First-principles data

MoOF3* → MoF3* + O* on Mo(111) by rev-vdW-DF2 (remark: this method puts whole depositions too far uphill) -> surface reaction energy ΔE, each adsorbate in its own cell -0.40 eV
amorphous In-Ga oxide (In:Ga = 3:1), O atom (neighbours Ga at 1.86 Å (which has 4 O), In at 2.13 Å (5 O), In at 2.21 Å (5 O); 2.43 Å from the defect) at an O vacancy (charge +2; the missing O was bonded to 3 In and 1 Ga; nearest metals In at 2.2 Å, Ga at 2.3 Å, In at 2.3 Å, In at 2.8 Å and Ga at 3.1 Å), 1 eV broadening, energy scale calibrated to ZnO's measured peak by r2SCAN with a full core hole (remark: not checked against measurements; a learned potential made the glass) -> absolute height of the 1st of 2 peaks in the oxygen K-edge absorption spectrum 1.11 Mb, σ_peak (O K-edge, 2nd of 2 peaks) 0.77 Mb